crystal & theory & remark & result \\
\hline
CH3CH(C)NCHC* dissociation to CH3C(C)NCHC* + H* at the (111) surface of nickel & r²SCAN+rVV10//rev-vdW-DF2 & the same calculation in rev-vdW-DF2 missed its lab check & activation barrier from the adsorbed reactant 0.48 eV \\
reaction Rh(Cp)* → Rh* + (Cp)* on Si-terminated MnP-type RhSi(011) (axes b < a < c) & RPBE//rev-vdW-DF2 & DFT didn't follow the whole path & activation barrier from the adsorbed reactant 2.06 eV \\
elementary step H2O* → OH* + H* on the Ni-terminated (100) surface of δ-Ni2Si (axes b < a < c) & optB88-vdW//rev-vdW-DF2 & the same calculation in rev-vdW-DF2 missed its lab check & activation barrier from the adsorbed reactant 0.99 eV; energy of the transition state relative to the gas-phase reactant 0.33 eV \\
dissociation of CH3CH2CH2* into CH3CH2CH* and H* on N-terminated ε-TaN(10-11) & r²SCAN+rVV10//rev-vdW-DF2 & the same calculation in rev-vdW-DF2 missed its lab check & activation barrier from the adsorbed reactant 0.87 eV \\
surface reaction cyclo[BBB](ads) → BBB(ads) on Mo(321) & RPBE//rev-vdW-DF2 & - & activation barrier from the adsorbed reactant 0.15 eV \\
SiH2CH2CHCH2* → SiHCH2CHCH2* + H* on the Si-terminated CoSi2(111) surface & optB88-vdW//rev-vdW-DF2 & the same calculation in rev-vdW-DF2 missed its lab check & activation barrier from the adsorbed reactant 0.27 eV \\
WOCl* → WO* + Cl* on the Si-terminated tetragonal WSi2(112) surface & r²SCAN+rVV10//rev-vdW-DF2 & the same calculation in rev-vdW-DF2 missed its lab check & activation barrier from the adsorbed reactant 0.59 eV \\
AlBrI* → AlBr* + I* on the Al-terminated Al3Ti(110) surface & RPBE//rev-vdW-DF2 & - & activation barrier from the adsorbed reactant 0.21 eV \\
CC(O)CHCO* dissociation into OCCHCO* and C* on Ru(10-11) & optB88-vdW//rev-vdW-DF2 & the same calculation in rev-vdW-DF2 missed its lab check & activation barrier from the adsorbed reactant 0.82 eV \\
the reaction MoH2Cp2* → MoH2(Cp)* + (Cp)* on Si-terminated hexagonal MoSi2(10-11) & rev-vdW-DF2 & this method missed its lab check; DFT didn't follow the whole path & activation barrier from the adsorbed reactant 1.19 eV; energy of the transition state relative to the gas-phase reactant -0.05 eV \\
dissociation of adsorbed OH into adsorbed H and O on N/Ti-terminated TiN(100) & r²SCAN+rVV10//rev-vdW-DF2 & the same calculation in rev-vdW-DF2 missed its lab check & activation barrier from the adsorbed reactant 1.13 eV \\
reaction CH2CN* → CH2* + CN* on Si-terminated IrSi(011) (axes b < a < c) & RPBE//rev-vdW-DF2 & the barrier may be far too high, as the path may not begin at the reactant's lowest pose & activation barrier from the adsorbed reactant 1.66 eV \\
CHOH* → HCO* + H* on the Si-terminated NiSi2(111) surface & rev-vdW-DF2 & this method missed its lab check & activation barrier from the adsorbed reactant 0.43 eV \\
AlH2I(ads) → AlH2(ads) + I(ads) on Al-terminated γ-TiAl(110) & r²SCAN+rVV10//rev-vdW-DF2 & the same calculation in rev-vdW-DF2 missed its lab check; a bond is so stretched that an adsorbate may be little more than its pieces; the slab's lower magnetic state isn't used & activation barrier from the adsorbed reactant 0.45 eV \\
the reaction Al(CH3O)I2* → Al(CH3O)I* + I* on Al-terminated Al3Ta(110) & rev-vdW-DF2 & this method missed its lab check & activation barrier from the adsorbed reactant 0.47 eV; energy of the transition state relative to the gas-phase reactant -2.61 eV \\
*CH3CCHC(CH3)O → *CH3CCHCCH3 + *O on the Co/Si-terminated CoSi(100) facet & RPBE//rev-vdW-DF2 & - & activation barrier from the adsorbed reactant 0.47 eV \\